DFT results

Task: estimate the r²SCAN+rVV10 result for the reaction O-H* + HfCp(NMe2)3 → O-Hf(C5H5)(NMe2)2* + HNMe2 (HfCp(NMe2)3 = (cyclopentadienyl)tris(dimethylamido)hafnium) at a full inhibitor layer of benzotriazole (bound by benzotriazole + OH* → C6H4N3* + H2O; 2.1 per nm²), less one molecule per cell, on amorphous SiO2 with 4.1 OH per nm² (1.45 nm² cell) (remark: not checked against measurements; from a constrained structure, not a true saddle; one patch of a glass that a learned potential made; the reference layer relaxed to a lower form; the slab has a lower form).
Answer: saddle-point energy relative to the isolated reactants -1.01 eV and ΔE‡ shift of the TS level by the inhibitor (inhibited − uninhibited, best site on each) 0.58 eV

Q: What does rev-vdW-DF2//r²SCAN+rVV10 give for the reaction O-H* + HfCp2Cl2 → O-Hf(C5H5)Cl2* + CpH (HfCp2Cl2 = dichlorobis(cyclopentadienyl)hafnium) at a full inhibitor layer of acetylacetone (enol) (bound by Hacac + OH* → C5H7O2* + H2O; 3.3 per nm²) on amorphous HfO2 with 6.7 OH per nm² (1.19 nm² cell) (remark: not checked against measurements; from a constrained structure, not a true saddle; one patch of a glass that a learned potential made)?
A: The saddle-point energy relative to the isolated reactants is 3.43 eV, the surface reaction barrier starting from the adsorbed state is 4.06 eV and the ΔE‡ shift of the TS level by the inhibitor (inhibited − uninhibited, best site on each) is 3.85 eV.